{"compound": "CaRhGeH", "space_group": "P4/nmm", "method": "DFT-r2SCAN", "phonon-limited resistivity at 300 K [μΩ cm]": 20.9}
{"compound": "HfZrAu₂Ga₂", "space_group": "P6̄m2", "method": "DFT-r2SCAN", "phonon-limited resistivity at 300 K [μΩ cm]": 54.0}
{"compound": "ThAsS", "space_group": "P4/nmm", "method": "DFT-r2SCAN", "phonon-limited resistivity at 300 K [μΩ cm]": 35.4}
{"compound": "LaBeSiH", "space_group": "P4/nmm", "method": "DFT-r2SCAN", "phonon-limited resistivity at 300 K [μΩ cm]": 68.9}
{"compound": "MgIn2", "space_group": "P-3m1", "method": "DFT-r2SCAN", "phonon-limited resistivity at 300 K [μΩ cm]": 11.0}
{"compound": "YScAu₂Si₂", "space_group": "P6̄m2", "method": "DFT-PBEsol", "phonon-limited resistivity at 300 K [μΩ cm]": 42.5}
{"compound": "Sr₃Rh₄Sn₄", "space_group": "I4̄3m", "method": "DFT-PBEsol", "phonon-limited resistivity at 300 K [μΩ cm]": 68.9}
{"compound": "ZrSiTe (zirconium silicon telluride)", "space_group": "P4/nmm", "method": "DFT-PBEsol", "phonon-limited resistivity at 300 K [μΩ cm]": 22.1}
{"compound": "Ta2MoRe", "space_group": "Fm-3m", "method": "DFT-r2SCAN", "phonon-limited resistivity at 300 K [μΩ cm]": 4.5}
{"compound": "ThSbAs", "space_group": "I4/mmm", "method": "DFT-r2SCAN", "phonon-limited resistivity at 300 K [μΩ cm]": 17.1}
{"compound": "CuRh2Se4", "space_group": "Fd-3m", "method": "DFT-r2SCAN", "phonon-limited resistivity at 300 K [μΩ cm]": 216.1}
{"compound": "RbSrAu₂Sb₂", "space_group": "P3̄m1", "method": "DFT-PBEsol", "phonon-limited resistivity at 300 K [μΩ cm]": 21.3}
{"compound": "AcIn", "space_group": "Pm-3m", "method": "DFT-PBEsol", "phonon-limited resistivity at 300 K [μΩ cm]": 44.5}
{"compound": "YNi₂GeP", "space_group": "I4mm", "method": "DFT-r2SCAN", "phonon-limited resistivity at 300 K [μΩ cm]": 17.0}
{"compound": "CrB-type niobium monoboride", "space_group": "Cmcm", "method": "DFT-r2SCAN", "phonon-limited resistivity at 300 K [μΩ cm]": 9.7, "observed": "resistivity = 65 μΩ cm (approximate)"}
{"compound": "SrNiSb", "space_group": "P-6m2", "method": "DFT-r2SCAN", "phonon-limited resistivity at 300 K [μΩ cm]": 20.3}
{"compound": "LiPd", "space_group": "P6̄m2", "method": "DFT-PBEsol", "phonon-limited resistivity at 300 K [μΩ cm]": 3.6}
{"compound": "BaPtC₃", "space_group": "P6/mmm", "method": "DFT-r2SCAN", "phonon-limited resistivity at 300 K [μΩ cm]": 6.5}
{"compound": "Sc3CdO", "space_group": "Pm-3m", "method": "DFT-r2SCAN", "phonon-limited resistivity at 300 K [μΩ cm]": 23.6}
{"compound": "CaYCdTl", "space_group": "F4̄3m", "method": "DFT-PBEsol", "phonon-limited resistivity at 300 K [μΩ cm]": 18.0}
{"compound": "BaAgSn₃", "space_group": "I4mm", "method": "DFT-r2SCAN", "phonon-limited resistivity at 300 K [μΩ cm]": 20.7}
{"compound": "Ti2SnC MAX phase", "space_group": "P63/mmc", "method": "DFT-PBEsol", "phonon-limited resistivity at 300 K [μΩ cm]": 13.3}
{"compound": "RbNa₂", "space_group": "Imma", "method": "DFT-r2SCAN", "phonon-limited resistivity at 300 K [μΩ cm]": 19.9}
{"compound": "KCo2As2", "space_group": "I4/mmm", "method": "DFT-PBEsol", "phonon-limited resistivity at 300 K [μΩ cm]": 23.5}